DFT results

formula, symmetry, case, lab value, method, remark, result
niobium oxide Nb₂O₅, C2/m, +3% axial strain along [001] at fixed cross-section, "unstrained Nb2O5 (N, C2/m): highest zone-centre phonon 995 cm⁻¹ (298 K)", DFT (PBEsol), without LO-TO splitting, ω_max(Γ) 934 cm-1
CaBi2, Cmcm, -, -, DFT (PBEsol), without LO-TO splitting, ω_max(Γ) 173 cm-1
BaCO₃, Ama2, with the lattice vectors of SrCO₃, -, mBJ, "doubtful: a control may not isolate what it is meant to, or may not be quite as described", calculated VBM–CBM gap 6.32 eV
CdMnFr₂BrCl₅, Cm, -, -, hybrid DFT (HSE06), -, highest phonon frequency at q = 0 for the cell used in the calculation 247.2 cm-1; maximum site-projected spin moment 4.619 μ_B; Fr₂Mn₂BrCl₅–Fr₂Cd₂BrCl₅ mixing energy (Amm2 endmembers as reference) 0.601 meV/atom
sodium beryllium arsenide NaBeAs, P4/nmm, -, -, hybrid DFT (HSE06), doubtful, CBM effective mass 0.45 m_0
Au3SeF2, Immm, -, -, SevenNet-0 (machine-learned potential), -, formation energy per atom -0.37 eV per atom
AlBAs₂, P4̄m2, -1% biaxial strain parallel to (100), -, PET-OMAD-S (machine-learned potential), -, atomic volume 17.7 Å3/atom
Ba₂CuAu intermetallic, P6₃/mmc, -0.75% strain applied along the [11̄00] axis, -, DFT (LDA), -, calculated VBM–CBM gap 0.00 eV
tantalum niobium germanide TaNbGe, Fmmm, +2% axial strain along [001] at fixed cross-section, -, r²SCAN+D3(BJ)+SOC, -, "mean density of states in a window of roughly ±0.2 eV centred on E_F 0.583 states/eV per atom; energy relative to the unstrained structure 7.284 meV/atom; σ (uniaxial, tension positive) 6.779 GPa"
Al₂S₂Se, Cc, with the lattice vectors of Ga₂S₂Se, -, PBEsol+D3(BJ), -, calculated VBM–CBM gap 2.68 eV
BeAg2SnTe4, I-42m, -, -, LAK, doubtful: so small a gap may close between the k-points, calculated VBM–CBM gap 0.03 eV
WRu2, P-1, -, -, hybrid DFT (HSE06), -, mean density of states in a window of roughly ±0.2 eV centred on E_F 0.561 states/eV per atom; G_VRH 136.7 GPa; Young's modulus (Voigt–Reuss–Hill average) 359.9 GPa; isotropic Poisson ratio (VRH) 0.316; longitudinal acoustic velocity (polycrystalline average) 5.834 km s⁻¹; transverse elastic wave velocity in the polycrystal 3.025 km s⁻¹
Sr₂GeO₄, Ama2, -, -, SevenNet-l3i5 (machine-learned potential), -, atomic volume 16.1 Å3/atom
Ca2YSe3, C2/m, -, -, PET-OMAD-S (machine-learned potential), -, highest phonon frequency at q = 0 for the cell used in the calculation 242.9 cm-1
ordered Mg₀.₂₅Cd₀.₇₅S₀.₅Se₀.₅, R3m, P = 4.5 GPa, -, DFT (PBEsol), doubtful, average high-frequency dielectric constant 6.332; static refractive index n(0) averaged over directions 2.516
BaSrPdGa, R3m, -, -, PET-OMAD-S (machine-learned potential), -, atomic volume 35.9 Å3/atom